HSE06 hybrid DFT predicts that trigonal HfZr₇S₄ in #164 (intermediate defect pair) (remark: doubtful: it includes the strain energy of another functional's geometry) has a binding energy E_b of the defect pair (negative for attraction) of 0.000 eV.
vdW-DF3-opt1 predicts that a (0 0 1)-oriented surface of cubic PdBiTe in #198 (6.6 Å thin film) (remark: doubtful: it includes the strain energy of another functional's geometry) has a surface formation energy of 0.63 J/m2.
rVV10 predicts that a neutral S vacancy (site 1 of 5) in Hf4S5Te3 in Pm (24-atom cell) has a density of states N(E) averaged over approximately E_F ± 0.4 eV of 0.342 states/eV per atom.
optB88-vdW predicts that a (1 1 0)-oriented surface of orthorhombic TiSnS₃Se in #44 (15.1 Å thin film) has an electron affinity of 5.75 eV.